{"compound": "orthorhombic Au-Ni compound AuNi2", "space_group": "Immm", "system": "at the lattice parameters of PtNi2", "method": "DFT-PBEsol", "density of states within about 0.2 eV of the Fermi level [states/eV per atom]": 1.612, "mean Fermi velocity [10⁵ m/s]": 2.341, "spin polarisation near the Fermi level [%]": -75.09, "largest spin moment on one atom [μB]": 0.455, "Drude plasma energy (mean over directions) [eV]": 5.990, "resistivity times mean free path, ρλ (mean over directions) [10⁻¹⁶ Ω m²]": 5.450}
{"compound": "trigonal GaAlNP", "space_group": "P3m1", "method": "PET-OMat-S (machine-learned potential)", "energy of formation [eV/atom]": -0.4}
{"compound": "tetragonal ordered Na0.4Li0.6F", "space_group": "I4/mmm", "system": "(001) plane strained biaxially by +3%", "method": "PW91", "theoretical band gap [eV]": 6.7}
{"compound": "orthorhombic Ag2CrO4 (silver chromium oxide)", "space_group": "Cmcm", "system": "at the lattice parameters of Na2CrO4", "method": "DFT (LDA)", "hole mass (harmonic mean over directions) [m_e]": 1.222}